DFT results

bare α-Al2O3(0001), surface Al atom (bonded to 5 O; 0.7 Å below the adsorbate-free surface's top heavy atom) beside intact adsorbed SnCl4, coverage 0.73 per nm²; r2SCAN+rVV10 (remark: partly dissociated, with a bond stretched by over 18%; at best metastable, as a reacted form is lower); shortest Al–O bond: 1.72 Å; distance from Al to its farthest bonded O neighbor: 2.08 Å